When the Si-O bond-breaking step in wet etching of SiO₂ (modeled by the Si(OH)₃-OSiH₃ cluster) by liquid water (3 further explicit waters, in pure water, associative path) is calculated with ωB97M-V/C-PCM//B3LYP-D4 (remark: this method missed its lab check; in ωB97M-V/SMD it lies below a neighboring minimum, so is no barrier from that side), the ΔG‡(TS1) vs. separated reactants (Si–O formation, 25 °C) is 57.1 kJ/mol, the G_rel of the 2nd TS (2 H transfers, T = 25 °C, zero at isolated reactants) is 89.7 kJ/mol and the Gibbs free energy change at 25 °C from the isolated reactants to the third transition state (transfer of hydrogen) is 82.2 kJ/mol.
When OH⁻ attack on Ge(SiH₃)F₂–H (molecular model of SiGe) in water with rupture of the Ge–H bond (3 further explicit waters, etchant at 1 mol/L, associative path) is calculated with DLPNO-CCSD(T)/CBS//B3LYP-D4 plus ωB97M-V/SMD solvation (remark: this method missed its lab check; no saddle was found, so a constrained structure stands in for it), the relative Gibbs energy of TS1 (Ge-O bond forming and H transfer, 25 °C, separated reactants taken as zero) is 35.5 kJ/mol and the Gibbs free energy of TS2 (Ge–H bond cleavage) relative to the separated reactants at 25 °C is 90.0 kJ/mol.
We ran r2SCAN-D4/SMD//B3LYP-D4 on the aqueous cleavage of the Si-H bond of SiF3-H by HF2⁻ (3 further explicit waters, etchant at 1 mol/L, associative path) (remark: this method missed its lab check; no saddle was found, so a constrained structure stands in for it; in ωB97M-V/SMD it lies below a neighboring minimum, so is no barrier from that side) and found that its ΔG‡(TS1) vs. separated reactants (Si–F formation, 25 °C) is 26.3 kJ/mol.
When the aqueous oxidation of the Si-Si bond of SiH(SiH3)2-SiH3 (a cluster model of silicon) by H2O2 with F⁻ (3 further explicit waters, etchant at 1 mol/L, its parts already together, multistep oxidation) is calculated with ωB97M-V/SMD//B3LYP-D4 (remark: this method missed its lab check; in ωB97M-V/SMD it lies below a neighboring minimum, so is no barrier from that side), the Gibbs activation energy ΔG‡ of TS1 measured from the separate reactants (2 H transfers with formation of the Si-O bond, 25 °C) is 70.9 kJ/mol.
When the reaction Si(SiH₃)₂F-SiH₃ + OH⁻ (Si-Si cleavage, aqueous, Si cluster model) (3 further explicit waters, etchant at 1 mol/L, associative path) is calculated with ωB97M-V/SMD//B3LYP-D4 (remark: this method missed its lab check; in ωB97M-V/SMD it lies below a neighboring minimum, so is no barrier from that side), the relative Gibbs energy of TS1 (Si-O bond forming and H transfer, 25 °C, separated reactants taken as zero) is 16.3 kJ/mol.
When the aqueous cleavage of the Ge-Si bond of GeH-Si at a corner of a ten-atom cage cut from silicon and capped with H, as on a (111) face, with Si elsewhere (a cluster model of SiGe) by OH⁻ (3 further explicit waters, etchant at 1 mol/L, direct path with no adduct) is calculated with ωB97M-V/SMD//B3LYP-D4 (remark: this method missed its lab check; no saddle was found, so a constrained structure stands in for it), the Gibbs free energy ΔG of transition state 1 (where Ge–O forms, Ge–Si breaks and H is transferred) relative to the reactants at infinite separation at 25 °C is 116.7 kJ/mol.
We ran ωB97M-V/C-PCM//B3LYP-D4 on the oxidation of the Si–Ge bond in the SiGe cluster model Si(GeH₃)(OH)₂-GeH₃ by ClO⁻ in water (3 further explicit waters, etchant at 1 mol/L, multistep oxidation) (remark: this method missed its lab check; the vibrations don't confirm a saddle) and found that its ΔG‡(TS1) vs. separated reactants (Si–O formation, 25 °C) is 35.1 kJ/mol.
When the aqueous cleavage of the Si-O bond of Si(CH2Cl)(OH)2-OSiH3 (a cluster model of a low-k film or a silane's monolayer) by acid hydrolysis with H3O⁺ (3 further explicit waters, etchant at 1 mol/L, associative path) is calculated with PBE0-D3(BJ)/SMD//B3LYP-D4 (remark: this method missed its lab check; in ωB97M-V/SMD it lies below a neighboring minimum, so is no barrier from that side; probably too high, as the hydronium must stay beside the bond), the relative Gibbs energy of TS1 (Si-O bond forming and H transfer, 25 °C, separated reactants taken as zero) is 86.4 kJ/mol.